First-principles data

At the r2SCAN+rVV10//rev-vdW-DF2 level, the reaction Al(N(CH3)2)(CH3O)* → Al(N(CH3)2)* + CH3O* on Al-terminated D023-ZrAl3(110) (remark: the same calculation in rev-vdW-DF2 missed its lab check) shows a transition-state energy relative to the adsorbed reactant of 0.81 eV.

At the r2SCAN+rVV10//rev-vdW-DF2 level, the reaction Ni(dmap)2* → Ni(CH3N(CH3)CHCH(CH3)O)(dmap)* + H* on Ni/Si-terminated NiSi(111) precovered with 3.9 I per nm² (1.54 nm² cell, dmap: 1-dimethylamino-2-propoxide) (remark: the same calculation in rev-vdW-DF2 missed its lab check on clean surfaces' barriers; the barrier may be far too high, as the path may not begin at the reactant's lowest pose; the layer rearranges into a higher form than its reference, and a lower one may exist) shows a transition-state energy relative to the adsorbed reactant of 2.43 eV.

According to r2SCAN+rVV10//rev-vdW-DF2, the elementary step HI_ad → H_ad + I_ad on the Rh(111) surface in the presence of 9.9 coadsorbed CO per nm² (1.01 nm² cell) (remark: the same calculation in rev-vdW-DF2 missed its lab check on clean surfaces' barriers; the layer rearranges into a higher form than its reference, and a lower one may exist; the slab's lower magnetic state isn't used) has a transition-state energy relative to the adsorbed reactant of 0.56 eV.

At the optB88-vdW//rev-vdW-DF2 level, the reaction Al(EtCp)(CH3)* → Al(CH3)* + (EtCp)* on Al/Ru-terminated RuAl(110) (remark: the same calculation in rev-vdW-DF2 missed its lab check; an adsorbate's ring lies on the surface, and has nearly left its metal) shows a transition-state energy relative to the adsorbed reactant of 0.07 eV.

According to RPBE//rev-vdW-DF2, the reaction MoOF4* → MoF4* + O* on Mo(110) precovered with 10.7 H per nm² (1.12 nm² cell) has a transition-state energy relative to the adsorbed reactant of 0.31 eV, an E$_a$,app (from the gas-phase reactant) of -1.02 eV and a transition-state destabilisation relative to the clean surface, both energies referenced to the gas (positive = less stable) of 0.89 eV.

According to rev-vdW-DF2, the elementary step SiH$_2$(CH$_3$)$_2$* + * → SiH$_2$CH$_3$* + CH$_3$* on Ni(111) (remark: this method missed its lab check; the path may rise further; it probably has a faster way to split; only an estimate, as no saddle converged; further bonds break past the saddle) has a transition-state energy relative to the adsorbed reactant of 0.05 eV and an E$_a$,app (from the gas-phase reactant) of -0.26 eV.

According to RPBE//rev-vdW-DF2, the dissociation of adsorbed Rh(CH$_2$CHCH$_2$)(CO)$_2$ into adsorbed Rh(CH$_2$CHCH$_2$)(CO) and CO on the Al/Rh-terminated RhAl(110) surface bearing 5.9 CH$_3$ per nm² (1.01 nm² cell) (remark: the saddle has no imaginary mode on a rigid slab; the reactant is unbound in this method, so this means little) has a transition-state energy relative to the adsorbed reactant of 0.32 eV.

According to r2SCAN+rVV10//rev-vdW-DF2, the reaction Hf(N(CH3)2)(NH2)(Cp)* → Hf(N(CH3)2)(Cp)* + NH2* on Hf/N-terminated HfN(100) (remark: the same calculation in rev-vdW-DF2 missed its lab check) has a transition-state energy relative to the adsorbed reactant of 1.13 eV.

At the r2SCAN+rVV10//rev-vdW-DF2 level, CH$_3$CCHCCH$_3$* → CH$_3$CCHCCH$_2$* + H* on the Al-terminated Ni$_2$Al$_3$(10-11) surface (remark: the same calculation in rev-vdW-DF2 missed its lab check) shows a transition-state energy relative to the adsorbed reactant of 1.21 eV.

At the rev-vdW-DF2 level, the elementary step SiH$_2$CH$_3$* + * → CH$_3$* + SiH$_2$* on Pt(111) (remark: this method missed its lab check; the path may rise further; only an estimate, as no saddle converged; further bonds break past the saddle) shows a transition-state energy relative to the adsorbed reactant of 0.01 eV.

According to rev-vdW-DF2, the reaction CO* → C* + O* on Si-terminated TaSi2(10-12) precovered with 5.9 O per nm² (1.53 nm² cell) (remark: this method missed its lab check on clean surfaces' barriers; the surface itself rearranges; the barrier may be too high, as the path starts above the reactants' lowest state) has a transition-state energy relative to the adsorbed reactant of 1.35 eV and an activation energy of the reverse reaction from the separately adsorbed products of 2.89 eV.

According to rev-vdW-DF2, the reaction Ru(tmm)(CO)3* → Ru(CH2C(CH)CH2)(CO)3* + H* on Ru(10-15) precovered with 2.4 tmm per nm² (1.69 nm² cell, tmm: trimethylenemethane) (remark: this method missed its lab check on clean surfaces' barriers; a ligand is bound by another atom than usual; the barrier may be far too high, as the path may not begin at the reactant's lowest pose) has a transition-state energy relative to the adsorbed reactant of 0.80 eV.

At the optB88-vdW//rev-vdW-DF2 level, the reaction TaHCp2(NH)* → TaCp2(NH)* + H* on N-terminated ε-TaN(10-11) (remark: the same calculation in rev-vdW-DF2 missed its lab check) shows a transition-state energy relative to the adsorbed reactant of 0.14 eV.

At the RPBE//rev-vdW-DF2 level, the reaction Co(tmeda)Cl2* → Co(tmeda)Cl* + Cl* on Co/Si-terminated CoSi(100) precovered with 14.1 Si per nm² (1.56 nm² cell, tmeda: tetramethylethylenediamine) (remark: the surface itself rearranges; an adsorbed state may be short-lived; the top lies below the separated reactants or products) shows a transition-state energy relative to the adsorbed reactant of -0.10 eV.

According to r2SCAN+rVV10//rev-vdW-DF2, the elementary step CH$_3$CH(CH$_2$)CH$_3$* → CH$_3$C(CH$_2$)CH$_3$* + H* on the Al-terminated (110) surface of Al$_3$Ta at a preadsorbed Al coverage of 17.2 nm⁻² (1.4 nm² cell) (remark: the same calculation in rev-vdW-DF2 missed its lab check on clean surfaces' barriers; the surface itself rearranges) has a transition-state energy relative to the adsorbed reactant of 0.92 eV.

According to RPBE//rev-vdW-DF2, the reaction Al(CH3CH(CH2)CH3)3* → Al(CH3CH(CH2)CH3)2* + CH3CH(CH2)CH3* on Al-terminated θ-CuAl2(001) precovered with 5.5 I per nm² (1.83 nm² cell) (remark: it may split as it lands; the surface itself rearranges; the layer rearranges into a higher form than its reference, and a lower one may exist; the search may have missed a lower arrangement of the layer; only an estimate, as no saddle converged; the reactant is unbound in this method, so this means little) has a transition-state energy relative to the adsorbed reactant of 1.45 eV.

At the rev-vdW-DF2 level, the reaction SiH3CH3* → SiH2CH3* + H* on Si-terminated tetragonal WSi2(112) precovered with 4.8 CH3 per nm² (1.24 nm² cell) (remark: this method missed its lab check on clean surfaces' barriers; the surface itself rearranges; the layer rearranges into a higher form than its reference, and a lower one may exist; the barrier may be too low, as DFT didn't follow the whole path; DFT didn't follow the whole path) shows a transition-state energy relative to the adsorbed reactant of 0.85 eV, an activation energy of the reverse reaction from the separately adsorbed products of 1.19 eV and an E$_a$,app (from the gas-phase reactant) of 0.63 eV.

According to optB88-vdW//rev-vdW-DF2, the reaction Co(CH3N(CH3)CH2CHN(CH3)CH3)Cl* → CoCl* + CH3N(CH3)CH2CHN(CH3)CH3* on Co(0001) (remark: the same calculation in rev-vdW-DF2 missed its lab check; an earlier saddle may be higher) has a transition-state energy relative to the adsorbed reactant of 0.77 eV.

At the optB88-vdW//rev-vdW-DF2 level, Mo(HBr)(NH)Br$_3$_ads → Mo(NH)Br$_3$_ads + HBr_ads on Mo$_2$N(001) (β phase, Mo/N surface termination) (remark: the same calculation in rev-vdW-DF2 missed its lab check) shows a transition-state energy relative to the adsorbed reactant of 0.80 eV.

At the r2SCAN+rVV10//rev-vdW-DF2 level, the reaction SiH2SiH2* → 2 SiH2* on Sc/Si-terminated ScSi(010) (axes c < a < b) (remark: the same calculation in rev-vdW-DF2 missed its lab check) shows a transition-state energy relative to the adsorbed reactant of 0.73 eV.

At the RPBE//rev-vdW-DF2 level, SiH$_3$N(CH$_3$)$_2$(ads) → N(CH$_3$)$_2$(ads) + SiH$_3$(ads) on CoSi$_2$(111) (Si termination, Si precoverage 16.1 nm⁻²) (1.12 nm² cell) (remark: the reactant is unbound in this method, so this means little) shows a transition-state energy relative to the adsorbed reactant of 0.36 eV.

At the rev-vdW-DF2 level, the reaction cyclo[C(CH3)(SiCl)CHCHCHCH]* → cyclo[C(CH3)(Si)CHCHCHCH]* + Cl* on Si-terminated HfSi(210) (axes b < c < a) (remark: this method missed its lab check) shows a transition-state energy relative to the adsorbed reactant of 0.25 eV.

At the rev-vdW-DF2 level, the reaction Al(CH3)3* → Al(CH3)2* + CH3* on Al/Sc-terminated Al3Sc(111) precovered with 2.5 acac per nm² (2.03 nm² cell, acac: acetylacetonate) (remark: this method missed its lab check on clean surfaces' barriers; the layer rearranges into a higher form than its reference, and a lower one may exist) shows a transition-state energy relative to the adsorbed reactant of 0.60 eV, an activation energy of the reverse reaction from the separately adsorbed products of 1.15 eV and an E$_a$,app (from the gas-phase reactant) of -0.29 eV.

According to RPBE//rev-vdW-DF2, the reaction Ni(CO)4* → Ni(CO)3* + CO* on Ni-terminated δ-Ni2Si(100) (axes b < a < c) precovered with 5.7 CH3 per nm² (1.05 nm² cell) (remark: the layer rearranges into a higher form than its reference, and a lower one may exist; it may split as it lands; the saddle is mainly another motion than the bond's breaking; the reactant is unbound in this method, so this means little) has a transition-state energy relative to the adsorbed reactant of 0.45 eV.

According to rev-vdW-DF2, the reaction Ir(C2H4)2(acac)* → Ir(C2H4)2* + acac* on Ir(111) precovered with 23.0 B per nm² (1.61 nm² cell, acac: acetylacetonate) (remark: this method missed its lab check on clean surfaces' barriers; the layer has a lower arrangement that the search missed; the barrier may be too high, as the path starts above the reactants' lowest state; the search may have missed a lower arrangement of the layer; the saddle is mainly another motion than the bond's breaking) has a transition-state energy relative to the adsorbed reactant of 0.64 eV and an E$_a$,app (from the gas-phase reactant) of -2.07 eV.

At the rev-vdW-DF2 level, the reaction Ni(Me-amd)2* → Ni(CH3NC(CH3)NCH2)(Me-amd)* + H* on Al/Ni-terminated NiAl(110) precovered with 11.0 H per nm² (1.64 nm² cell, Me-amd: N,N'-dimethylacetamidinate) (remark: this method missed its lab check on clean surfaces' barriers) shows a transition-state energy relative to the adsorbed reactant of 1.91 eV and an E$_a$,app (from the gas-phase reactant) of -1.43 eV.

At the r2SCAN+rVV10//rev-vdW-DF2 level, the reaction SiH3CH3* → SiH2CH3* + H* on Si-terminated C54-TiSi2(111) precovered with 3.9 (Cp) per nm² (1.82 nm² cell) (remark: the same calculation in rev-vdW-DF2 missed its lab check on clean surfaces' barriers; the layer has a lower arrangement that the search missed) shows a transition-state energy relative to the adsorbed reactant of 0.68 eV and an E$_a$,app (from the gas-phase reactant) of 0.36 eV.

According to rev-vdW-DF2, AlCl3* → AlCl2* + Cl* on Al3Ti(110), Al-terminated, 8.6 CH3 nm⁻² precoverage (1.4 nm² of surface per periodic cell) (remark: this method missed its lab check on clean surfaces' barriers; the surface itself rearranges; the layer rearranges into a lower form than its reference; an adsorbed state may be short-lived; the layer has a lower arrangement that the search missed; the barrier may be far too high, as the path may not begin at the reactant's lowest pose; counts from the reactant's rearranged layer; the top may be too high, as its layer is in a higher form than the reactant's; the layer is metastable; only an estimate, as no saddle converged) has a transition-state energy relative to the adsorbed reactant of 1.96 eV.

At the RPBE//rev-vdW-DF2 level, SiF$_2$N(CH$_3$)$_2$* → SiFN(CH$_3$)$_2$* + F* on the Si-terminated Mo$_5$Si$_3$(110) surface shows a transition-state energy relative to the adsorbed reactant of 0.50 eV.

At the r2SCAN+rVV10//rev-vdW-DF2 level, the reaction HCN* → CH* + N* on Si-terminated NbSi2(10-12) precovered with 2.0 N per nm² (1.53 nm² cell) (remark: the same calculation in rev-vdW-DF2 missed its lab check on clean surfaces' barriers; the surface itself rearranges; the search may have missed a lower arrangement of the layer) shows a transition-state energy relative to the adsorbed reactant of 0.97 eV, an activation energy of the reverse reaction from the separately adsorbed products of 1.90 eV and a transition-state destabilisation relative to the clean surface, both energies referenced to the gas (positive = less stable) of 0.10 eV.

According to rev-vdW-DF2, AlCl3* → AlCl2* + Cl* on Al/Ir-terminated IrAl(110) with 7.8 Cl per nm² already adsorbed (1.02 nm² of surface per periodic cell) (remark: this method missed its lab check on clean surfaces' barriers; an adsorbed state may be short-lived; it may split as it lands; the layer rearranges into a higher form than its reference, and a lower one may exist; only an estimate, as no saddle converged; the reactant is unbound in this method, so this means little) has a transition-state energy relative to the adsorbed reactant of 0.39 eV.

According to RPBE//rev-vdW-DF2, the reaction HCl* → Cl* + H* on Si-terminated Mo3Si(110) precovered with 8.9 C per nm² (1.35 nm² cell) (remark: the surface itself rearranges; may include a further rebuilding of the surface) has a transition-state energy relative to the adsorbed reactant of 0.44 eV and an activation energy of the reverse reaction from the separately adsorbed products of 2.15 eV.